First-principles data

Formula  Symmetry  Functional  Result
BaTe3O7  P21/c, No. 14  r2SCAN meta-GGA  Ba phonon band center 77 cm^-1; Te phonon band center 179 cm^-1; O phonon band center 405 cm^-1
Ru2ZrGe  Fm-3m, No. 225  r2SCAN meta-GGA  average phonon frequency 183 cm^-1; first-moment Debye temperature 351 K; width of the largest phonon bandgap 0 cm^-1; zero-point vibrational energy 34.1 meV atom⁻¹; cv at 298 K 0.255 J/g·K